{"compound": "YTaN2", "space_group": "Pnma", "system": "titanium incorporated on the yttrium sublattice (Ti_Y), sublattice concentration 1/8", "method": "r²SCAN+D3(BJ)", "substitution energy E_sub [eV]": 1.76}
{"compound": "TlNbOBr4", "space_group": "C2", "system": "2D sheet, N = 2 layers", "method": "HSEsol", "ionisation energy [eV]": 7.15}